## Cd<sub>2</sub>PI (space group P3m1), neutral vacant cadmium site (4-fold site), 36-atom host supercell
DFT-PBEsol results
remark: doubtful: the moment doesn't fit the electron count, so bands are partly filled on this k-mesh
M<sub>tot</sub> per cell: 0.999 μB
largest single-site spin moment (m<sub>max</sub>): 0.365 μB

## La<sub>4</sub>Ag<sub>8</sub>MgIn<sub>3</sub> (space group Pm-3m)
DFT (r2SCAN) results
enthalpy of formation: -0.36 eV/atom

## ordered GeTe<sub>0.5</sub>Se<sub>0.5</sub> (space group Pmc2<sub>1</sub>), two-dimensional (2D) nanosheet, thickness of 3 layers
DFT (LDA) results
remark: doubtful
CBM depth below vacuum: 3.85 eV

## PtPdCo<sub>2</sub>Ge<sub>4</sub> (space group Pm)
MACE-MPA-0 (machine-learned potential) results
Hill-averaged shear modulus G<sub>H</sub>: 56.45 GPa
isotropic Young's modulus in the Voigt–Reuss–Hill (VRH) scheme: 149.5 GPa
maximum zone-centre vibrational frequency of the computational cell: 254.0 cm^-1

## ReW2TiS8 (space group #25)
DFT-PBE results
calculated electronic band gap: 0.00 eV

## K4IrO4 (space group I4/m), neutral O vacancy, 36-atom cell, from the pure elements
r2SCAN+D3(BJ) results
remark: doubtful: it includes the strain energy of another functional's geometry
energy of formation: 4.16 eV

## ordered BiSbSe<sub>0.5</sub>Te<sub>2.5</sub>, neutral antisite tellurium on the bismuth sublattice (next to 1 Se and 5 Te) in a sheet, 20-atom host supercell
DFT-PBEsol results
electron work function: 4.70 eV

## HoS (space group Fm-3m), (110) surface, 3.9 Å film
DFT-PBE results
spin polarisation of the electronic states near the Fermi level: -69.31 %
largest single-site spin moment (m<sub>max</sub>): 3.271 μB

## BaTiO3 (space group C2221), neutral Ti-on-Ba antisite (site 1 of 2), 30-atom cell, from the pure elements
DFT-PBE results
energy of formation: 2.94 eV

## W<sub>2</sub>MoSi<sub>6</sub> (space group Fmmm), neutral carbon at an interstitial site, 27-atom host supercell
DFT-PBE results
DOS within ~0.4 eV of E<sub>F</sub>: 0.180 states/eV per atom

## BaCoMnGe<sub>2</sub> (space group Fdd2), (010)-oriented surface, 8.0 Å thick layer
DFT-PBE results
remark: doubtful
net magnetic moment μ: 0.58 Bohr magnetons per atom

## ordered Si<sub>0.25</sub>Ge<sub>0.75</sub> (space group Cmcm)
DFT (r2SCAN) results
enthalpy of formation: 0.01 eV/atom